Calculations on Co4 Pt1 Ti1 [F-43m, no. 216] ((111) biaxial strain, ε = -1%) with r2SCAN+rVV10 (remark: doubtful) yield a V/N of 12.1 A^3/atom. With DFT (PBEsol), we obtain for ordered NiGe0.4Si0.6 [P2/m, no. 10] a V/N of 12.0 A^3/atom.